Task: estimate the transition-state theory on HSE06-D3(BJ)//r2SCAN+rVV10 result for the reaction O-H* + Hf(NMe2)4 → O-Hf(NMe2)3* + HNMe2 (Hf(NMe2)4 = tetrakis(dimethylamido)hafnium) at a full inhibitor layer of butyltrihydroxysilane (bound by Si(nBu)(OH)3 + OH* → SiC4H11O3* + H2O; 4.2 per nm²) on amorphous HfO2 with 6.7 OH per nm² (1.19 nm² cell, gas at 10 Pa) (remark: not checked against measurements; from a constrained structure, not a true saddle; one patch of a glass that a learned potential made; other bonds change too; the final products' energy is unknown; the reference layer relaxed to a lower form; with estimated vibrations).
Answer: lg(r_net / s⁻¹) per site, competing pathways excluded, T = 150 °C -66.7, lg(r_net / s⁻¹) per site, competing pathways excluded, T = 250 °C -55.0 and lg(r_net / s⁻¹) per site, competing pathways excluded, T = 350 °C -47.0

Task: estimate the transition-state theory on rev-vdW-DF2//r2SCAN+rVV10 result for the reaction AlMe3 → C3H8Al* + H* (by C-H scission; AlMe3 = trimethylaluminium) at a full inhibitor layer of bis(dimethylamino)dimethylsilane (bound by SiMe2(NMe2)2 → SiC4H12N* + C2H6N*; 1.3 per nm²) on bare W(110) (1.48 nm² cell, gas at 10 Pa) (remark: not checked against measurements; a higher saddle may lie on the way; from a constrained structure, not a true saddle; the top may be a constrained point on the way into the layer; with estimated vibrations).
Answer: log10[k(250 °C)/s⁻¹] for the adsorbed precursor state reacting 3.5